According to DFT-HSE06, free-standing InSe monolayer with Pt at the Se site (remark: a hybrid suits the metal reservoir poorly; a lower bound, as the guest's own compounds aren't counted; not checked against measurements) has an E^f(q = 0) at the In-rich limit, Pt chemical potential set by bulk fcc Pt of 0.81 eV and an E^f(q = 0) at the Se-rich limit, Pt chemical potential set by bulk fcc Pt of 2.11 eV. At the rev-vdW-DF2 level, Nb on Mo's site beside Cl on S's site in free-standing monolayer 2H-MoS$_2$ (remark: not checked against measurements) shows a formation energy when neutral (from bcc Nb, Cl2 gas, bcc Mo and α-S) of -0.88 eV. At the DFT-HSE06 level, Co on W's site beside an adatom of H in free-standing monolayer 2H-WSe2 (remark: a hybrid suits the metal reservoir poorly; not checked against measurements) shows a formation energy when neutral (from hcp Co, H2 gas and bcc W) of 3.38 eV. At the rev-vdW-DF2 level, Mg_S point defect in suspended monolayer 2H-WS$_2$ (remark: a lower bound, as the guest's own compounds aren't counted; not checked against measurements) shows a defect formation energy in the neutral charge state, W-rich limit, hcp Mg reference of 2.17 eV and a defect formation energy in the neutral charge state, S-rich limit, hcp Mg reference of 3.41 eV. According to rev-vdW-DF2, an adatom of Pt on free-standing monolayer GaS (remark: not checked against measurements) has an uncharged-defect formation energy (μ_Pt from bulk fcc Pt) of 2.15 eV.